YbAl3, (311) film, about 8 Å thick, with Ga for the outermost Al by HSE06 => density of states within about 0.2 eV of the Fermi level 0.377 states/eV per atom
BaSiO3 (space group P212121), Sn substituting for Si, 1 in 8 by r2SCAN => substitution energy 5.28 eV
Al2O3 (space group P63/mmc), (10-10) surface, 7.8 Å film by r2SCAN+D3(BJ) => electron affinity 3.07 eV [measured: Al2O3 (phase not stated): electron affinity = 1.35 eV]
rhombohedral Ca4S3 (space group R-3m), (11-20) face, thickness t = 9.9 Å by PBEsol => work function 2.49 eV
triclinic InGa3AlP5 (space group P1), neutral aluminum-on-gallium antisite (site 2 of 3), supercell size: 40 atoms, reference: pure elements by HSE06 (remark: doubtful: it includes the strain energy of another functional's geometry) => formation energy -0.44 eV
triclinic Na4MoN2O2 (space group P-1), neutral oxygen monovacancy (4-fold site), cell size N_atoms = 36 by HSE06 => largest shift of a host atom 0.130 Å
AgCuAl2 (space group P3m1) by HSE06 => density of states within about 0.4 eV of the Fermi level 0.245 states/eV per atom
orthorhombic W2ReO9 (space group Cmmm), neutral oxygen monovacancy (site 2 of 4), cell size N_atoms = 24 by r2SCAN => mean outward shift of the defect site's first shell of neighbours 0.179 Å, largest shift of a host atom 0.360 Å
rhombohedral ZrNb3C3 (space group R3m) by HSE12 => density of states within about 0.4 eV of the Fermi level 0.426 states/eV per atom
tetragonal Ta8Sn (space group I4/mmm) by HSE12s => calculated band gap 0.00 eV
hexagonal CaRh6As4 (space group P-6m2) by r2SCAN+D3(BJ)-ATM => density of states within about 0.4 eV of the Fermi level 0.446 states/eV per atom
Ge8Si5C3 (space group Cm), neutral C vacancy (site 1 of 3), 48-atom cell by r2SCAN => mean outward shift of the defect site's first shell of neighbours -0.849 Å, largest shift of a host atom 0.849 Å
Ru3CoAgAl5 (space group Cm), neutral Ru vacancy (next to 1 Ag, 7 Al, 2 Co and 4 Ru), 30-atom cell, from the pure elements by r2SCAN+rVV10 (remark: doubtful: it includes the strain energy of another functional's geometry) => formation energy 2.24 eV
rhombohedral In3Se4 (space group R-3m), hafnium-for-indium substitution (6-fold site), 1 out of 12 by SevenNet-0 (machine-learned potential) (remark: doubtful: it includes the strain energy of another functional's geometry) => substitution energy -2.17 eV
triclinic NbMoS2Se2 (space group P-1), neutral selenium-on-sulfur antisite (next to 2 Mo and 1 Nb), cell size N_atoms = 24 by optB88-vdW => density of states within about 0.4 eV of the Fermi level 0.550 states/eV per atom
MgTaCu4 (space group F-43m) by PBEsol => density of states within about 0.4 eV of the Fermi level 0.679 states/eV per atom
Li2AcBS4 (space group I-42m), (100) surface, 6.3 Å film by PBEsol => surface energy 0.73 J/m2
orthorhombic Ru2AlP (space group Cmcm) by PET-MAD-S 1.6 (machine-learned potential) => lowest optical phonon at the zone centre (negative if imaginary) 62.45 cm⁻¹
tetragonal CaPd2Zn2 (space group I4/mmm), (100) face, thickness t = 8.2 Å by r2SCAN => work function 3.73 eV
tetragonal Sc4ZrNi5 (space group P4/mmm), (101) face, thickness t = 9.2 Å by HSE12s => calculated band gap 0.00 eV
Sc3In2AlN6 (space group Amm2), Pb substituting for In (site 2 of 2), 25% Pb by HSE06 (remark: doubtful: the cell isn't fully relaxed) => calculated widest gap near the Fermi level 1.375 eV, calculated gap between filled and empty levels 0.000 eV, net spin moment of the cell 0.500 μB, largest spin moment on one atom 0.058 μB
cubic Hf2Pd (space group Fd-3m), neutral interstitial nitrogen, 24-atom cell, Hf-rich growth conditions by SOGGA (remark: doubtful: it includes the strain energy of another functional's geometry) => formation energy -4.68 eV
tetragonal TaMn4Al3 (space group P4/mmm), (110) face, thickness t = 6.3 Å by r2SCAN => surface energy 1.77 J/m2
tetragonal MgLa2Si2 (space group P4/mbm), barium-for-lanthanum substitution, 1 out of 12 by BEEF-vdW => density of states within about 0.4 eV of the Fermi level 0.467 states/eV per atom